Simulation summary

PBEsol+D3 gives As7 O12 Sb1 (space group P1) a theoretical VBM–CBM gap of 2.50 eV.
HSE gives TlC4O2F2 (space group P-1) (remark: doubtful: it relaxed to a cell whose proportions differ from the given one's by over 8%) a theoretical VBM–CBM gap of 4.45 eV.
HSEsol predicts that Ca4 Co1 Ga8 Ni3 (space group Cm) has a theoretical VBM–CBM gap of 0.00 eV.
DSH gives C2 N4 O4 S3 (space group C2/c) a theoretical VBM–CBM gap of 4.25 eV.